Simulation summary

r2SCAN+rVV10 run on (010) Ag2GeTe3 surface [No. 44] finished: surface energy = 0.33 J/m²
r²SCAN run on (100) Ba2Al7Si surface [No. 99] finished: surface energy = 0.79 J/m²
r2SCAN+rVV10 run on ZrSe5 [No. 63] (remark: without spin-orbit coupling) finished: calculated band gap = 0.00 eV
r²SCAN run on Y2NiMnO6 [P21/c] finished: density = 5.97 g/cm³, energy above competing phases = -41 meV/atom, cohesive energy = 6.18 eV/atom